{"formula": "orthorhombic BaTiO3", "case": "strained +1.5% in shear between [001] and [010]", "xc": "HISS", "calculated VBM–CBM gap [eV]": 4.4, "measured": "BaTiO3 (P4mm): band gap = 3.3 eV (n-type)"}